With r²SCAN, we obtain for tetragonal Ti4AlBi2 in I4/mcm, tetragonal a surface energy γ of the lowest-energy face in its most stable termination of 0.50 J/m2 and a work function ϕ of the energetically favoured termination of the easiest-to-form crystal face of 4.69 eV.
With r2SCAN+rVV10, we obtain for monoclinic Th2OsSi2 in C2/m, monoclinic a surface energy γ of the lowest-energy face in its most stable termination of 1.26 J/m2 and a work function ϕ of the energetically favoured termination of the easiest-to-form crystal face of 2.62 eV.
With r²SCAN, we obtain for Mo4N3 in Imm2 a surface energy γ of the lowest-energy face in its most stable termination of 2.39 J/m2 and a work function ϕ of the energetically favoured termination of the easiest-to-form crystal face of 4.92 eV.
With r²SCAN, we obtain for orthorhombic Rh5GeSi2 in Pbam, orthorhombic a surface energy γ of the lowest-energy face in its most stable termination of 1.57 J/m2 and a work function ϕ of the energetically favoured termination of the easiest-to-form crystal face of 4.79 eV.
With r²SCAN, we obtain for tetragonal ScMo in P4/nmm, tetragonal a surface energy γ of the lowest-energy face in its most stable termination of 0.82 J/m2 and a work function ϕ of the energetically favoured termination of the easiest-to-form crystal face of 2.91 eV.
With r2SCAN+rVV10, we obtain for Zr10In3Sb3 in P-62m a surface energy γ of the lowest-energy face in its most stable termination of 1.30 J/m2 and a work function ϕ of the energetically favoured termination of the easiest-to-form crystal face of 4.00 eV.
Calculations on cubic ScNi4Zn in F-43m, cubic with r2SCAN+rVV10 yield a surface energy γ of the lowest-energy face in its most stable termination of 2.00 J/m2 and a work function ϕ of the energetically favoured termination of the easiest-to-form crystal face of 4.58 eV.
With r²SCAN, we obtain for Hf4N in Cmce a surface energy γ of the lowest-energy face in its most stable termination of 2.03 J/m2 and a work function ϕ of the energetically favoured termination of the easiest-to-form crystal face of 3.45 eV.
With r²SCAN, we obtain for Sc2Au2Sn in P4/mbm a surface energy γ of the lowest-energy face in its most stable termination of 1.19 J/m2.
Calculations on Mn2Ni in Immm with r2SCAN+rVV10 yield a surface energy γ of the lowest-energy face in its most stable termination of 1.91 J/m2 and a work function ϕ of the energetically favoured termination of the easiest-to-form crystal face of 4.70 eV.
Calculations on cubic Gd3GaO in Pm-3m, cubic with r²SCAN yield a surface energy γ of the lowest-energy face in its most stable termination of 0.96 J/m2 and a work function ϕ of the energetically favoured termination of the easiest-to-form crystal face of 2.66 eV.
Calculations on orthorhombic YZrB4 in Pmmm, orthorhombic with r²SCAN yield a surface energy γ of the lowest-energy face in its most stable termination of 1.57 J/m2 and a work function ϕ of the energetically favoured termination of the easiest-to-form crystal face of 3.21 eV.
With r²SCAN, we obtain for monoclinic Sc3ReO in C2/m, monoclinic a surface energy γ of the lowest-energy face in its most stable termination of 1.29 J/m2.
Calculations on cubic MgZr3N in Pm-3m, cubic with r²SCAN yield a surface energy γ of the lowest-energy face in its most stable termination of 1.31 J/m2 and a work function ϕ of the energetically favoured termination of the easiest-to-form crystal face of 2.90 eV.
Calculations on hexagonal Fe3GaGe2 in P6/mmm, hexagonal with r²SCAN yield a surface energy γ of the lowest-energy face in its most stable termination of 0.95 J/m2 and a work function ϕ of the energetically favoured termination of the easiest-to-form crystal face of 5.05 eV.
Calculations on orthorhombic AgAsSe in Pnma, orthorhombic with r²SCAN yield a surface energy γ of the lowest-energy face in its most stable termination of 0.24 J/m2 and a work function ϕ of the energetically favoured termination of the easiest-to-form crystal face of 4.69 eV.
With r²SCAN, we obtain for orthorhombic Sc3Ir in Pnma, orthorhombic a surface energy γ of the lowest-energy face in its most stable termination of 1.31 J/m2.
Calculations on tetragonal Sc2Rh3Au3 in P4mm, tetragonal with r²SCAN yield a surface energy γ of the lowest-energy face in its most stable termination of 1.26 J/m2 and a work function ϕ of the energetically favoured termination of the easiest-to-form crystal face of 4.55 eV.
Calculations on tetragonal Ti4ON in I4_1md, tetragonal with r²SCAN yield a surface energy γ of the lowest-energy face in its most stable termination of 2.05 J/m2.
With r2SCAN+rVV10, we obtain for monoclinic CoSbTe in P2/m, monoclinic a surface energy γ of the lowest-energy face in its most stable termination of 0.70 J/m2.
With r2SCAN+rVV10, we obtain for tetragonal Y5SiS4 in I4/m, tetragonal a surface energy γ of the lowest-energy face in its most stable termination of 0.89 J/m2 and a work function ϕ of the energetically favoured termination of the easiest-to-form crystal face of 2.62 eV.
With r2SCAN+rVV10, we obtain for tetragonal La2Pd2In in P4/mbm, tetragonal a surface energy γ of the lowest-energy face in its most stable termination of 1.04 J/m2 and a work function ϕ of the energetically favoured termination of the easiest-to-form crystal face of 2.87 eV.
With r2SCAN+rVV10, we obtain for rocksalt zirconium nitride in Fm-3m, cubic a surface energy γ of the lowest-energy face in its most stable termination of 1.83 J/m2 and a work function ϕ of the energetically favoured termination of the easiest-to-form crystal face of 2.18 eV.
Calculations on orthorhombic TaNbW in Fmm2, orthorhombic with r²SCAN yield a surface energy γ of the lowest-energy face in its most stable termination of 2.36 J/m2 and a work function ϕ of the energetically favoured termination of the easiest-to-form crystal face of 4.73 eV.
Calculations on TiN (titanium nitride) with optB86b-vdW yield a surface energy γ of the lowest-energy face in its most stable termination of 1.72 J/m2 and a work function ϕ of the energetically favoured termination of the easiest-to-form crystal face of 3.12 eV.
Calculations on rhombohedral Sb3Te2 in R-3m, rhombohedral with r2SCAN+rVV10 yield a surface energy γ of the lowest-energy face in its most stable termination of 0.29 J/m2 and a work function ϕ of the energetically favoured termination of the easiest-to-form crystal face of 4.29 eV.
With r²SCAN, we obtain for tetragonal ZrMn3Pd12 in P4/mmm, tetragonal a surface energy γ of the lowest-energy face in its most stable termination of 1.45 J/m2 and a work function ϕ of the energetically favoured termination of the easiest-to-form crystal face of 4.54 eV.
With r²SCAN, we obtain for tetragonal Sr2TaNb4O9 in P4/mmm, tetragonal a surface energy γ of the lowest-energy face in its most stable termination of 0.88 J/m2 and a work function ϕ of the energetically favoured termination of the easiest-to-form crystal face of 3.16 eV.
With r²SCAN, we obtain for orthorhombic Ni5Ga6 in Immm, orthorhombic a surface energy γ of the lowest-energy face in its most stable termination of 1.19 J/m2 and a work function ϕ of the energetically favoured termination of the easiest-to-form crystal face of 4.83 eV.
Calculations on RbSn4O8 in I4/m with r²SCAN yield a surface energy γ of the lowest-energy face in its most stable termination of 0.10 J/m2.
Calculations on monoclinic Zr8O3N in C2/m, monoclinic with r²SCAN yield a surface energy γ of the lowest-energy face in its most stable termination of 1.58 J/m2 and a work function ϕ of the energetically favoured termination of the easiest-to-form crystal face of 3.43 eV.
Calculations on tetragonal YZrSb in I4/mmm, tetragonal with GGA-PBEsol yield a surface energy γ of the lowest-energy face in its most stable termination of 0.89 J/m2 and a work function ϕ of the energetically favoured termination of the easiest-to-form crystal face of 4.16 eV.